First-principles data

## orthorhombic LaTaO4, (010) face, 14.7 Å film
PBEsol results
ionization potential: 6.3 eV

## ZrNCl (R-3m), sheet, 1 layer
vdW-DF-cx results
ionization potential: 6.8 eV

## rhombohedral SbI3 (#148), freestanding sheet, 2 layers
r²SCAN+D3(BJ) results
ionization potential: 6.2 eV

## BaAlSiH (#156), (11-20) face, 8.6 Å film
PBE results
ionization potential: 3.8 eV